First-principles data

An As-for-C substitution in Si₅C (space group P2/m) (1 in 4) was studied in r2SCAN, where its density of states within about 0.4 eV of the Fermi level equals 0.088 states/eV per atom.

The (100) surface of ZrRhCuSi2 (space group I-4m2) (5.6 Å film) was studied in HSE06 (remark: doubtful: it includes the strain energy of another functional's geometry), where its surface energy equals 2.31 J/m².

Within HSE12, Zn₃TeSe₂ (space group I2₁2₁2₁) is found to have an onset of strong absorption (10 per μm) of 3.376 eV, a reflectance at 589 nm of 27.46 %, a refractive index at 589 nm of 3.200, an extinction coefficient at 589 nm of 0.078, a refractive index at 193 nm of 2.132 and an extinction coefficient at 193 nm of 2.573.

Within GAM, Hf₅RhSb₂ (space group I4/mcm) is found to have a density of states within about 0.4 eV of the Fermi level of 0.973 states/eV per atom.

Within PBEsol, the (112̄0) face of RuRhCoAl₃ (space group P3m1) (6.2 Å film) is found to have a surface energy of 2.48 J/m².

Within HSE06, a neutral Os-on-Rb antisite in Rb2OsF2Cl4 (space group C2/m) (36-atom cell, from the pure elements) (remark: doubtful: it includes the strain energy of another functional's geometry) is found to have a formation energy of 7.11 eV.

Ni₂AlP (space group P2₁/c) was studied in HISS, where its density of states within about 0.4 eV of the Fermi level equals 0.207 states/eV per atom.

Within HSE06, thortveitite-type Mn₂P₂O₇ (remark: not the ground state) is found to have a calculated widest gap near the Fermi level of 4.615 eV, a calculated gap between filled and empty levels of 4.615 eV and a largest spin moment on one atom of 4.443 μB.